Simulation summary

crystal  space group  case  method  remark  result
amorphous SiO2 surface with 4.1 OH groups per nm²  -  gain peak (mostly the O-H stretch of hydrogen-bonded OH bonded to Si; the higher in wavenumber of 2 such) in the infrared difference spectrum (after less before, reacting groups only, field normal to the surface, 20 cm-1 line width) of the step O-H* + Hf(NEtMe)4 → O-Hf(NEtMe)3* + HNEtMe, 1.5 nm² cell  r²SCAN+rVV10  such values missed their lab check in r2SCAN+rVV10; one small patch, and a learned potential made the glass; the product may have lower forms  ω_harm 3440 cm^-1
OH-terminated amorphous HfO2 (6.7 OH nm⁻²)  -  HfCl4 adsorbed on a full inhibitor layer of iodoethane (bound by EtI → C2H5* + I*; 1.7 per nm²), 1.19 nm² cell, gas at 10 Pa  transition-state theory on HSE06-D3(BJ)//r²SCAN+rVV10  not checked against measurements; one patch of a glass that a learned potential made; with estimated vibrations  log10 of the equilibrium fractional coverage by the intact molecule at 250 °C, ignoring reactions 0.0
gas-phase transition state leading from PtCl2(CO) and Si2H6 to the oxidative-addition product Pt(SiH3)2Cl2(CO)  -  singlet path  ωB97X-D3(BJ)  -  breaking-bond distance r(Si–Si) 2.45 angstrom; Si-Si Mayer bond order (breaking bond) 0.76; Pt-Si distance (shorter forming bond) 2.46 Å; Pt-Si Mayer bond order (shorter forming bond) 0.36; Pt-Si distance (longer forming bond) 2.64 Å; Pt-Si Mayer bond order (longer forming bond) 0.30
1L-NbOCl2 in the NbOI2-type phase  -  uniform polarization reversal at fixed lattice, at the transition state  r²SCAN+rVV10  not checked against measurements  shortest niobium–oxygen distance for 6-coordinate niobium 1.82 angstrom; longest Nb-O distance for 6-coordinate Nb 2.05 angstrom; shortest niobium–chlorine distance for 6-coordinate niobium 2.44 angstrom; longest Nb-Cl distance for 6-coordinate Nb 2.52 angstrom
CH3N(CH2)CH2_ads → CH3N(CH)CH2_ads + H_ads on aluminum-terminated RuAl(100)  -  -  harmonic transition-state theory on RPBE//rev-vdW-DF2  -  log10 of the forward rate coefficient in s⁻¹ at 200 °C 4.2; log10 of the forward rate coefficient in s⁻¹ at 300 °C 5.9; log10 of the forward rate coefficient in s⁻¹ at 400 °C 7.1; log10 of the reverse rate coefficient in s⁻¹ per surface site at 300 °C, for unit coverages of the reacting species 11.4
Mg-doped wurtzite ZnO with Mg on 66.7% of cation sites  -  (0001) film at 0% biaxial strain, one quasi-random Mg32Zn16O48 cell  r2SCAN meta-GGA  not checked against measurements  cell parameter a 3.263 angstrom; c lattice parameter 5.120 angstrom
adsorbed ZrCl4 on clean CoSi2(111) with a Si–Co–Si triple layer as the outermost layer  -  coverage 0.91 per nm², intact  vdW-DF2  at best metastable, as a reacted form is lower in r2SCAN+rVV10  closest bonding distance of adsorbate Zr to surface Co 2.80 angstrom
adsorbate-free Cu (111) facet  -  C atom (bonded to 2 O and C) of intact adsorbed acetic acid, coverage 1.14 per nm²  RPBE ΔSCF on r²SCAN+rVV10 geometries  not checked against measurements  ΔBE(C 1s) vs. C bonded to 2 O and C in AcOH(g) after adding Φ of the adsorbate-free surface -2.74 eV
diamond cubic Si  Fd-3m  N on Si's site next to Sn on Si's site, charge -1, Cs but nearly C3v symmetry  r2SCAN meta-GGA  -  average N–Si bond length (3 bonds of the defect N, 64-site supercell, single k-point) 1.846 angstrom; total spin moment m_spin 0 Bohr magnetons
H-transfer step from adsorbed CH3C(CH3)N to the Mo(110) surface, CH3C(CH3)N* → CH3C(CH2)N* + H*  -  -  r²SCAN+rVV10//rev-vdW-DF2  the same calculation in rev-vdW-DF2 missed its lab check  forward barrier Ea,fwd, referenced to the adsorbed reactant 0.51 eV
reaction cod* → cyclo[CCH2CH2CHCHCH2CH2CH]* + H* on Al-terminated θ-CuAl2(001)  -  cod: 1,5-cyclooctadiene  r²SCAN+rVV10//rev-vdW-DF2  not checked against measurements  energy change of the surface reaction, each species adsorbed on its own 0.35 eV
dissociative electron attachment to gas-phase FeCl2(CO)4 yielding Cl⁻ and FeCl(CO)4  -  -  B2GP-PLYP-D3(BJ)//ωB97X-D3(BJ)  not checked against measurements  minimum energy thermochemically required for the reaction at 0 K -1.82 eV
amorphous InGaZnO4  -  O atom (neighbours In at 2.10 Å (which has 5 O), In at 2.22 Å (6 O), In at 2.24 Å (5 O), In at 2.39 Å (6 O)), defect-free, quenched sample 2  LAK ΔSCF on r²SCAN geometries  not checked against measurements; a learned potential made the glass  O 1s chemical shift in binding energy, referenced to the average of all O sites in the defect-free film 0.22 eV
gaseous ZrCp(NH2)3  -  -  PBE0-D3(BJ)  -  shortest Zr-C distance, centre to ligand 2.499 angstrom; longest Zr-C bond length, centre to ligand 2.579 angstrom; Zr-L bond length (L bound through N) 2.055 angstrom; IAO net atomic charge on the central zirconium atom 1.44 e; QTAIM charge on the central Zr 2.38 e
Pca2₁ ZrO2 with 3.12% Sr on cation sites, compensated by vacancies on 1.56% of O sites  -  clamped to the polar phase's (111) plane at 0% biaxial strain, in its own lowest orientation, one quasi-random Zr31SrO63 cell  r²SCAN+rVV10  -  volume/cation 34.15 Å³; half the trace of the in-plane stress tensor (tensile positive) 0.0 GPa
bare Ru(0001)  -  reaction HfCp2Cl2 → Hf(C5H5)2Cl* + Cl* (HfCp2Cl2 = dichlorobis(cyclopentadienyl)hafnium) at a full inhibitor layer of acetylacetone (enol) (bound by Hacac → C5H7O2* + ½ H2; 2.5 per nm²), 1.57 nm² cell  rev-vdW-DF2//r²SCAN+rVV10  not checked against measurements; from a constrained structure, not a true saddle; the inhibitors move aside, over an unknown barrier; the top may be a constrained point on the way into the layer  apparent activation energy relative to the separated reactants 0.09 eV; transition-state energy relative to the adsorbed state 0.93 eV; ΔETS = ETS(with inhibitor) − ETS(without inhibitor), best site on each surface 1.81 eV
Pca2₁ Hf0.5Zr0.5O2 with 9.38% Mg on cation sites, compensated by vacancies on 4.69% of O sites  -  stress-free, one quasi-random Zr15Hf14Mg3O61 cell  r²SCAN+rVV10  not checked against measurements  cell parameter a 5.200 angstrom; cell parameter b 5.044 angstrom; c lattice parameter 5.069 angstrom
amorphous indium gallium zinc oxide with an atomic ratio of In:Ga:Zn = 1:1:2  -  O atom (bonded to 1 Ga and 2 Zn at 1.81 to 1.93 Å), defect-free, quenched sample 5  r2SCAN meta-GGA  such values missed their lab check; a learned potential made the glass  C_Q(¹⁷O) 3.63 MHz; η (EFG) 0.82
clean GaN(10-10)  -  C atom (in CH3O; bonded to 3 H and O) of reacted MeOH (split into CH3O (on Ga) and H (on N)), coverage 1.01 per nm²  PBEsol ΔSCF on r²SCAN+rVV10 geometries  its lab check passed, but had no case like this; other products may be lower  binding energy Eb of the carbon 1s level with respect to the vacuum level of the surface without adsorbates (calibrated to one measured line) 290.23 eV
amorphous indium gallium zinc oxide with an atomic ratio of In:Ga:Zn = 1:2:1  -  Zn atom (with a share of the trapped electrons; neighbours O at 1.97, 2.02 and 2.22 Å; nearest metal Ga at 2.44 Å; 2.02 Å from the defect) at an O vacancy holding one H (charge -1; as H on metal; the missing O was bonded to 3 Ga; nearest metals Ga at 1.4 Å, Zn at 2.0 Å, Ga at 2.3 Å, Zn at 3.0 Å and Ga at 3.2 Å)  HSE06 on r²SCAN geometries  such values missed their lab check; a learned potential made the glass; metals trap two of the electrons, and in HSE06 such forms are almost never as stable as charge +1; the sign means little, as η is near 1  ⁶⁷Zn quadrupolar coupling constant C_Q -29.5 MHz; η (EFG) 0.88
the aqueous cleavage of the Si-N bond of SiF3-NHSiH3 (a cluster model of silicon nitride) by water (helped by NH4⁺)  -  3 further explicit waters, etchant at 1 mol/L, associative path  ωB97M-V/C-PCM//B3LYP-D4  this method missed its lab check; no saddle was found, so a constrained structure stands in for it  ΔG‡ of TS4 (Si–N bond scission) measured from the separated reactants at 25 °C 12.5 kJ/mol
rutile-type TiO2 with 1 substitutional Sr on the Ti sublattice and 1 vacancy on the O sublattice per 8-formula-unit cell  -  lowest arrangement found, stress-free, space group Cm  r²SCAN+rVV10  not checked against measurements  mean bond distance around Ti 1.900 angstrom; shortest Ti bond length 1.711 angstrom; effective CN of Ti atoms 4.9; max. Ti displacement from ideal site 0.61 angstrom; mean bond distance around Sr 2.439 angstrom; shortest Sr bond length 2.369 angstrom
an isolated pair of neutral Nb and I atoms  -  lowest electronic state found  scalar-relativistic r²SCAN  -  ΔE from the lowest to the next-lowest electronic configuration found at R = 0.6 Å 0.16 eV; ΔE from the lowest to the next-lowest electronic configuration found at R = 0.9 Å 0.19 eV; ΔE from the lowest to the next-lowest electronic configuration found at R = 1 Å 0.55 eV; ΔE from the lowest to the next-lowest electronic configuration found at R = 1.1 Å 0.36 eV; ΔE from the lowest to the next-lowest electronic configuration found at R = 1.2 Å 0.16 eV; ΔE from the lowest to the next-lowest electronic configuration found at R = 1.3 Å 0.24 eV
ruthenium–osmium neutral-atom pair in isolation  -  lowest electronic state found, relative to the separate atoms  scalar-relativistic r²SCAN  not checked against measurements  V(r = 0.4 Å) 7582.5 eV; V(r = 0.45 Å) 5260.7 eV; V(r = 0.5 Å) 3716.9 eV; V(r = 0.6 Å) 2001.0 eV; V(r = 0.7 Å) 1145.8 eV; V(r = 0.8 Å) 666.8 eV